low-density amorphous SiO$_{2}$ network, one CO molecule, at one cell's limiting aperture, a ring window of 8 Si and 8 O atoms, centered 2.4 Å from the closest atom of the undeformed glass, nearest contact C–O 2.61 Å | PBE0-D3(BJ) on r2SCAN+rVV10 geometries (remark: not checked against measurements; the glass is a bond-switching model) | E$_{TS}$ − E$_{gas}$ for permeation (TS: highest point of the easiest path through the glass, gas: free-gas reference state) 0.46 eV | diffusion barrier (highest point on the lowest-barrier path through the glass, relative to the lowest-energy site) 0.73 eV
OSG network (SiCOH) of composition Si$_{27}$C$_{18}$O$_{45}$H$_{54}$ with 1.5 silicon atoms per CH3 group, one NO molecule, at the limiting aperture of a single model cell, centered 1.74 Å from the closest atom of the undeformed glass, with a nearest contact of 2.51 Å from diffusant O to network H | PBE0-D3(BJ) on r2SCAN+rVV10 geometries (remark: not checked against measurements; the glass is a bond-switching model; the search can miss sites where the gas takes an electron or reacts; what the saddle joins is unconfirmed; the top is approximate, as no saddle converged) | E$_{TS}$ − E$_{gas}$ for permeation (TS: highest point of the easiest path through the glass, gas: free-gas reference state) -0.08 eV